DFT results

We ran DFT-r2SCAN on BaAgAuSn2 in I-4m2 and found that its 5d-projected local density of states at the Fermi level per eV per barium atom is 0.40, its 4d-projected local density of states at the Fermi level per eV per silver atom is 0.064, its 5d-projected local density of states at the Fermi level per eV per gold atom is 0.092, its 5s-projected local density of states at the Fermi level per eV per tin atom is 0.045 and its 5p-projected local density of states at the Fermi level per eV per tin atom is 0.46.

We ran DFT-r2SCAN on Ba12Ga7O in R-3 and found that its 5d-projected local density of states at the Fermi level per eV per barium atom is 0.24, its 4s-projected local density of states at the Fermi level per eV per gallium atom is 0.011, its 4p-projected local density of states at the Fermi level per eV per gallium atom is 0.50 and its 2p-projected local density of states at the Fermi level per eV per oxygen atom is 0.011.

When Ba2Ag4InGa3 in No. 115 is calculated with DFT-r2SCAN, the 5d-projected local density of states at the Fermi level per eV per barium atom is 0.77, the 4d-projected local density of states at the Fermi level per eV per silver atom is 0.075, the 5s-projected local density of states at the Fermi level per eV per indium atom is 0.053, the 5p-projected local density of states at the Fermi level per eV per indium atom is 0.69, the 4s-projected local density of states at the Fermi level per eV per gallium atom is 0.046 and the 4p-projected local density of states at the Fermi level per eV per gallium atom is 0.97.

When Ag4ZnGa2 in No. 71 is calculated with DFT-r2SCAN, the 4d-projected local density of states at the Fermi level per eV per silver atom is 0.041, the 3d-projected local density of states at the Fermi level per eV per zinc atom is 0.004, the 4s-projected local density of states at the Fermi level per eV per gallium atom is 0.098 and the 4p-projected local density of states at the Fermi level per eV per gallium atom is 0.30.